First-principles data

AgBSe2 in C2/c | r²SCAN + SOC | SOC-induced valence-band spin splitting: 0.00 meV | valence-band spin-splitting strength α$_v$: 0.00 eV Å | conduction-band spin splitting: 0.00 meV | spin-splitting coefficient α$_{CB}$: 0.00 eV Å
NbOIBr2 in C2 | r²SCAN + SOC | SOC-induced valence-band spin splitting: 90 meV | valence-band spin-splitting strength α$_v$: 0.38 eV Å | conduction-band spin splitting: 7 meV
CsK$_2$TlCl$_4$ in P2/m | r²SCAN + SOC | SOC-induced valence-band spin splitting: 0.00 meV | valence-band spin-splitting strength α$_v$: 0.00 eV Å | conduction-band spin splitting: 0.00 meV | spin-splitting coefficient α$_{CB}$: 0.00 eV Å
C$_{14}$H$_8$Cl$_2$N$_4$ in P2$_1$/c | r²SCAN + SOC | SOC-induced valence-band spin splitting: 0.00 meV | valence-band spin-splitting strength α$_v$: 0.00 eV Å | conduction-band spin splitting: 0.00 meV | spin-splitting coefficient α$_{CB}$: 0.00 eV Å
C$_{11}$H$_{16}$O$_5$ in P$\bar{1}$ | r²SCAN + SOC | SOC-induced valence-band spin splitting: 0.00 meV | valence-band spin-splitting strength α$_v$: 0.00 eV Å | conduction-band spin splitting: 0.00 meV | spin-splitting coefficient α$_{CB}$: 0.00 eV Å
C$_{17}$H$_{16}$ClN$_3$O$_2$ in P$\bar{1}$ | r²SCAN + SOC | SOC-induced valence-band spin splitting: 0.00 meV | valence-band spin-splitting strength α$_v$: 0.00 eV Å | conduction-band spin splitting: 0.00 meV | spin-splitting coefficient α$_{CB}$: 0.00 eV Å
NaLiBe$_2$F$_6$ in C2/c | r²SCAN + SOC | SOC-induced valence-band spin splitting: 0.00 meV | valence-band spin-splitting strength α$_v$: 0.00 eV Å | conduction-band spin splitting: 0.00 meV | spin-splitting coefficient α$_{CB}$: 0.00 eV Å
Tl2AgBiF6 in C2/m | r²SCAN + SOC | SOC-induced valence-band spin splitting: 0.00 meV | valence-band spin-splitting strength α$_v$: 0.00 eV Å | conduction-band spin splitting: 0.00 meV | spin-splitting coefficient α$_{CB}$: 0.00 eV Å
Rb$_3$OsH$_7$ in Fmm2 | r²SCAN + SOC | SOC-induced valence-band spin splitting: 3 meV | conduction-band spin splitting: 0.00 meV
Si$_2$N$_3$H in Cmc2$_1$ | r²SCAN + SOC | SOC-induced valence-band spin splitting: 0.00 meV | conduction-band spin splitting: 0.00 meV
HfSnGe2O7 in C2 | r²SCAN + SOC | SOC-induced valence-band spin splitting: 2 meV | conduction-band spin splitting: 18 meV | spin-splitting coefficient α$_{CB}$: 0.12 eV Å
C17H20Br2O in P21 | r²SCAN + SOC | SOC-induced valence-band spin splitting: 0.00 meV | conduction-band spin splitting: 2 meV
CsLi$_2$(SH)$_3$ in P2$_1$/m | r²SCAN + SOC | SOC-induced valence-band spin splitting: 0.00 meV | valence-band spin-splitting strength α$_v$: 0.00 eV Å | conduction-band spin splitting: 0.00 meV | spin-splitting coefficient α$_{CB}$: 0.00 eV Å
C$_8$H$_{18}$Cl$_2$Cu$_2$S$_2$ in P2$_1$/c | r²SCAN + SOC | SOC-induced valence-band spin splitting: 0.00 meV | valence-band spin-splitting strength α$_v$: 0.00 eV Å | conduction-band spin splitting: 0.00 meV | spin-splitting coefficient α$_{CB}$: 0.00 eV Å
Sr$_2$ScSbO$_6$ in P2$_1$/c | r²SCAN + SOC | SOC-induced valence-band spin splitting: 0.00 meV | valence-band spin-splitting strength α$_v$: 0.00 eV Å | conduction-band spin splitting: 0.00 meV | spin-splitting coefficient α$_{CB}$: 0.00 eV Å
LiAlP$_4$O$_{12}$ in Pbcn | r²SCAN + SOC | SOC-induced valence-band spin splitting: 0.00 meV | valence-band spin-splitting strength α$_v$: 0.00 eV Å | conduction-band spin splitting: 0.00 meV | spin-splitting coefficient α$_{CB}$: 0.00 eV Å
GeTe in Pnma | r²SCAN + SOC | SOC-induced valence-band spin splitting: 0.00 meV | valence-band spin-splitting strength α$_v$: 0.00 eV Å | conduction-band spin splitting: 0.00 meV | spin-splitting coefficient α$_{CB}$: 0.00 eV Å
NaInSn$_2$Br$_8$ in P2/m | r²SCAN + SOC | SOC-induced valence-band spin splitting: 0.00 meV | valence-band spin-splitting strength α$_v$: 0.00 eV Å | conduction-band spin splitting: 0.00 meV | spin-splitting coefficient α$_{CB}$: 0.00 eV Å
C$_7$H$_6$ClN$_5$Zn in Cc | r²SCAN + SOC | SOC-induced valence-band spin splitting: 7 meV | conduction-band spin splitting: 0.00 meV
Ag$_6$SeS$_2$ in C2/m | r²SCAN + SOC | SOC-induced valence-band spin splitting: 0.00 meV | valence-band spin-splitting strength α$_v$: 0.00 eV Å | conduction-band spin splitting: 0.00 meV | spin-splitting coefficient α$_{CB}$: 0.00 eV Å
C7H6O2 in P21/c | r²SCAN + SOC | SOC-induced valence-band spin splitting: 0.00 meV | valence-band spin-splitting strength α$_v$: 0.00 eV Å | conduction-band spin splitting: 0.00 meV | spin-splitting coefficient α$_{CB}$: 0.00 eV Å
CuAsTeSe in R3m | r²SCAN + SOC | SOC-induced valence-band spin splitting: 0.00 meV | valence-band spin-splitting strength α$_v$: 0.21 eV Å | conduction-band spin splitting: 23 meV
KTl$_3$(SeO$_3$)$_2$ in C2/m | r²SCAN + SOC | SOC-induced valence-band spin splitting: 0.00 meV | valence-band spin-splitting strength α$_v$: 0.00 eV Å | conduction-band spin splitting: 0.00 meV | spin-splitting coefficient α$_{CB}$: 0.00 eV Å
C15H10F3NO2 in P21 | r²SCAN + SOC | SOC-induced valence-band spin splitting: 0.00 meV | conduction-band spin splitting: 0.00 meV